Calculated properties

Fe1 Mg3 S8 (R-3) by DFT-PBE -> electron effective mass 1.44 m0
K1 La1 O6 Sn2 (P4/mmm) by DFT-r2SCAN -> electron effective mass 0.24 m0
Cd5MgS6 (Cm) by GLLB-SC -> electron effective mass 0.20 m0
HfGeO4 (I41/a), -1% uniaxial strain along [100] by RPBE (remark: doubtful) -> electron effective mass 0.71 m0